Formula & Space group & Case & Method & Remark & Result \\
\hline
monoclinic N2Rb2Te & C2/c & - & r2SCAN & - & computed widest gap near the Fermi level 1.860 eV; computed gap between filled and empty levels 1.860 eV \\
orthorhombic AgCu5Ni2 & Pmm2 & - & PBEsol & - & computed band gap 0.00 eV \\
orthorhombic N4Ti3Zr5 & Pmm2 & - & HSE06 & - & density of states within about 0.4 eV of the Fermi level 0.387 states/eV per atom \\
WMoSn & I4/mmm & - & r²SCAN+SOC & - & density of states within about 0.4 eV of the Fermi level 0.351 states/eV per atom \\
tetragonal AsLaPt(110) surface & I41md & t_film = 5.9 Å & TM & doubtful: it includes the strain energy of another functional's geometry & surface energy 1.13 J/m2 \\
tetragonal AgCaLaMg(110) surface & P4mm & t_film = 8.0 Å & r2SCAN & - & surface energy 0.77 J/m2 \\
Au4Si & - & (110)-oriented film, thickness ~8 Å, Cu replacing the outermost Au atoms & PBEsol & - & electron affinity 4.75 eV \\
orthorhombic Ag3Cs4CuO4 & Fmm2 & - & MACE-MPA-0 (machine-learned potential) & - & bulk modulus 23 GPa \\
trigonal PbSe2Sn2Te & P3m1 & Ga_{Sn} (next to 3 Se and 3 Te), sublattice concentration 1/8 & r2SCAN & - & lattice constant a 4.324 Å; change in volume per atom -2.391 % \\
triclinic Ca3IrSn3 & P-1 & neutral Ca_{i}, 28-atom supercell, elemental reference states & HSE06 & doubtful: it includes the strain energy of another functional's geometry & formation energy 1.32 eV \\
monoclinic Br6GePb2 & C2/m & - & rVV10 & - & volume 33.6 Å³/atom \\
SrAuP & P-6m2 & (11-20) surface, 8.5 Å film & r2SCAN & - & ionization energy 3.44 eV \\
tetragonal AgHgRbSe2 & I-4m2 & - & r²SCAN+rVV10 & - & volume 27.0 Å³/atom \\
CdAl2SnO6 & P-3m1 & Ag substituting for Cd, 1 in 4 & r2SCAN & - & substitution energy 2.82 eV \\
monoclinic GaMg2O8Sc3 & Cm & N_{O} (site 5 of 8), sublattice concentration 1/16 & HSE06 & - & computed gap between filled and empty levels 2.413 eV; net spin moment of the cell 1 μB; largest spin moment on one atom 0.547 μB \\
beta-O3Sb2(001) surface & - & t_film = 10.8 Å & PBEsol & - & surface energy 0.80 J/m2 \\
orthorhombic AsIn4N3 & Pmm2 & Ge_{In} (next to 2 N), sublattice concentration 1/16 & PBEsol & - & density of states within about 0.4 eV of the Fermi level 0.093 states/eV per atom \\
monoclinic S7SeTa3W & Cm & Br_{S} (site 2 of 7), sublattice concentration 1/21 & PET-MAD-S 1.6 (machine-learned potential) & doubtful: it includes the strain energy of another functional's geometry & substitution energy -0.15 eV \\
hexagonal Mn5Ni(10-10) surface & P-62m & t_film = 11.1 Å & PBEsol+DMFT & - & largest lasting moment of a d shell in the paramagnet 3.642 μB; largest instantaneous moment of a d shell 3.773 μB \\
monoclinic CaIn2SnTe4 & P2/m & Mg_{In} (site 2 of 2), sublattice concentration 1/8 & r2SCAN & - & density of states within about 0.4 eV of the Fermi level 0.370 states/eV per atom \\
LuNi & - & (010)-oriented film, thickness ~8 Å, Sc replacing the outermost Lu atoms & HSE06 & - & computed band gap 0.00 eV \\
tetragonal HfP2Ti3(100) surface & I4mm & t_film = 7.2 Å & SevenNet-0 (machine-learned potential) & - & surface energy 1.71 J/m2 \\
tetragonal AuCa2Pt(110) surface & P4/mmm & t_film = 7.4 Å & HSE06 & doubtful & density of states within about 0.2 eV of the Fermi level 0.257 states/eV per atom \\
Al2InGaP3Sb & Amm2 & - & r2SCAN & - & volume 23.7 Å³/atom \\